First-principles data

GeHg2Se4 (I-4) by r2SCAN with spin-orbit coupling -> CBM k-linear spin-splitting strength (r2SCAN+SOC) 0.06 eV Å, Rashba contribution to the spin texture at the conduction band edge (r2SCAN) 0.00 %, r²SCAN single-axis weight of the spin polarisation at the bottom of the conduction band 50 %, overall uniaxial spin fraction at the conduction band minimum in r²SCAN 50 %, valley splitting at the valence band maximum (r2SCAN) 0.000 meV
Cu2BeSnTe4 (I-4) by r2SCAN with spin-orbit coupling -> CBM k-linear spin-splitting strength (r2SCAN+SOC) 0.59 eV Å, Rashba contribution to the spin texture at the conduction band edge (r2SCAN) 66 %, r²SCAN single-axis weight of the spin polarisation at the bottom of the conduction band 79 %, overall uniaxial spin fraction at the conduction band minimum in r²SCAN 44 %, valley splitting at the valence band maximum (r2SCAN) 0.000 meV
AsInTeZn (R3m) by r2SCAN with spin-orbit coupling -> CBM k-linear spin-splitting strength (r2SCAN+SOC) 0.751 eV Å, Rashba contribution to the spin texture at the conduction band edge (r2SCAN) 100 %, r²SCAN single-axis weight of the spin polarisation at the bottom of the conduction band 50 %, overall uniaxial spin fraction at the conduction band minimum in r²SCAN 50 %, valley splitting at the valence band maximum (r2SCAN) 0.000 meV